Within HSE06 hybrid DFT, a Si dangling bond (backed by two Si and one Ge, a centre of the Pb family) with added CH3 near the interface of SiO2 on Si0.75Ge0.25(001) strained to the silicon lattice (within Si0.75Ge0.25, 0.9 Å from interface no. 1) (remark: one site in one model; the site was built around H, so may be tight; a lower structure may be missing; its depth differs with its charge; not checked against measurements) is found to have a passivation reaction energy (negative if exothermic) exchanging atoms with graphite and H2 molecules (Fermi level at mid-gap of Si0.75Ge0.25) of -1.82 eV and a passivation energy using CH4, liberating 1/2 H2, negative when exothermic, with EF at gap centre of Si0.75Ge0.25 of -0.45 eV.